We ran DFT-HSE06 on O-vacancy defect near the interface of an amorphous HfO2 film on amorphous InGaZn4O7 (4.0 Å from interface 2 in a-InGaZn4O7, coordinated by 1 Ga and 2 Zn) (remark: one site in one model; one charge is only metastable; the glass itself may hold the carrier; includes a wider rearrangement of the stack; not converged with the cell's size; a lower structure may be missing; this method missed its lab check; includes rebonding) and found that its vertical transition level relative to the a-InGaZn4O7 valence band maximum, q = +1 → +2 is 0.89 eV, its reorganisation energy released in charge state +2 after vertical charge transition from +1 is 2.31 eV and its ΔQ = (Σ mi ΔR_i²)^½ between charge states +2 and +1 is 30.0 amu^½ Å.
When the reaction Mg(PEt3)* + 2 Cl* → Mg vacancy + MgCl2(PEt3)(g) at a top Mg atom (originally bonded to 5 Cl) on MgCl2(10-14) facet (1.56 nm² surface cell) is calculated with HSE06-D3(BJ)//r²SCAN+rVV10 (remark: not checked against measurements), the energy required for desorption of the etch product is 3.55 eV.
We ran B2GP-PLYP-D3(BJ)//ωB97X-D3(BJ) on the gas-phase dissociative ionization e⁻ + InMeF(dmp) → InMe(dmp)⁺ + F + 2 e⁻ (dmp: 3-dimethylaminopropyl) (remark: not checked against measurements) and found that its thermochemical threshold at 0 K is 10.29 eV.
We ran LAK on Hf3As2 [Pnma] (r2SCAN-optimized geometry with lattice parameters b < c < a) and found that its ballistic-limit conductance per cross-sectional area, current crossing the (111) plane is 0.224 ×10¹⁵ S/m².